DFT-r2SCAN gives BaRu<sub>2</sub>SbP (#107) an electronic density of states near the Fermi level (within about 0.2 eV) of 0.398 states/eV per atom, a G<sub>H</sub> of 39.39 GPa, a modulus of elasticity (Hill average) of 101.2 GPa, a stiffness matrix element C11 of 159.9 GPa, a stiffness matrix element C12 of 74.57 GPa and a stiffness matrix element C13 of 56.61 GPa.
HISS+SOC predicts that blue gold (AuIn<sub>2</sub>) (biaxial ε<sub>∥</sub> = -1.5%, (110) plane) has an electronic density of states near the Fermi level (within about 0.2 eV) of 0.263 states/eV per atom, a Fermi velocity averaged over the Fermi surface of 13.60 10⁵ m/s and a mean in-plane normal stress in the tension-positive convention of -1.391 GPa.
optB88-vdW gives Hf<sub>3</sub>GeO (#63) (under uniaxial strain of +2.4% in the [100] direction) an electronic density of states near the Fermi level (within about 0.2 eV) of 0.349 states/eV per atom.
WC predicts that Mg<sub>3</sub>YTe<sub>4</sub> (magnesium yttrium telluride) (#65) has an electronic density of states near the Fermi level (within about 0.2 eV) of 0.378 states/eV per atom.
DFT-r2SCAN gives intermetallic RhCoInAl (#216) (remark: doubtful: the cells may be in different spin or electronic states, so their differences needn't come from the stated change) an electronic density of states near the Fermi level (within about 0.2 eV) of 0.591 states/eV per atom, a Fermi velocity averaged over the Fermi surface of 3.224 10⁵ m/s, a G<sub>H</sub> of 57.78 GPa, a modulus of elasticity (Hill average) of 156.7 GPa, a stiffness matrix element C11 of 228.6 GPa and a stiffness matrix element C12 of 158.2 GPa.
DFT-PBEsol gives CoTi<sub>2</sub>S<sub>4</sub> (cobalt titanium sulfide) (#12) (pressurized to 4 GPa) an electronic density of states near the Fermi level (within about 0.2 eV) of 0.551 states/eV per atom.
TM predicts that intermetallic UCoGa (#189) has an electronic density of states near the Fermi level (within about 0.2 eV) of 1.121 states/eV per atom, a spin polarization P close to the Fermi level of 35.23 % and a largest on-site spin moment of 1.529 μ_B.
AM05 gives intermetallic Ag<sub>4</sub>Al<sub>3</sub> (#107) (biaxial ε<sub>∥</sub> = -1.2%, (001) plane) (remark: doubtful) an electronic density of states near the Fermi level (within about 0.2 eV) of 0.378 states/eV per atom.
r2SCAN+SOC gives LaCuZnGe<sub>2</sub> (lanthanum copper zinc germanide) (#119) an electronic density of states near the Fermi level (within about 0.2 eV) of 0.358 states/eV per atom.
DFT-PBEsol gives intermetallic TaMo<sub>2</sub> (#227) an electronic density of states near the Fermi level (within about 0.2 eV) of 1.063 states/eV per atom, a G<sub>H</sub> of 56.09 GPa, a modulus of elasticity (Hill average) of 156.6 GPa, a stiffness matrix element C11 of 305.9 GPa, a stiffness matrix element C12 of 224.0 GPa and a stiffness matrix element C44 of 69.24 GPa.
DFT-r2SCAN gives InGa<sub>3</sub>BBi<sub>5</sub> (#160) (at the lattice parameters of InGa<sub>3</sub>BSb<sub>5</sub>) an electronic density of states near the Fermi level (within about 0.2 eV) of 0.090 states/eV per atom.
DFT (LDA) gives TiTa<sub>5</sub>Ge<sub>3</sub> (titanium tantalum germanide) (#146) an electronic density of states near the Fermi level (within about 0.2 eV) of 0.474 states/eV per atom.
optB88-vdW predicts that SnReS<sub>4</sub> (tin rhenium sulfide) (#10) (at the lattice parameters of SnReSe<sub>4</sub>) has an electronic density of states near the Fermi level (within about 0.2 eV) of 0.599 states/eV per atom, a spin polarization P close to the Fermi level of 38.23 % and a largest on-site spin moment of 0.771 μ_B.
BEEF-vdW gives intermetallic YPd<sub>5</sub>Al<sub>2</sub> (#139) (pressurized to 20 GPa) an electronic density of states near the Fermi level (within about 0.2 eV) of 0.255 states/eV per atom.
DFT-HSE06 gives TaNb<sub>2</sub>Cr<sub>2</sub>N<sub>5</sub> (tantalum niobium chromium nitride) (#44) an electronic density of states near the Fermi level (within about 0.2 eV) of 0.295 states/eV per atom, a spin polarization P close to the Fermi level of -5.83 % and a largest on-site spin moment of 2.559 μ_B.
optB88-vdW predicts that ZrTa2Ti3Sn3 (Amm2) (on the lattice of Hf2ZrTi3Sn3) has an electronic density of states near the Fermi level (within about 0.2 eV) of 0.852 states/eV per atom.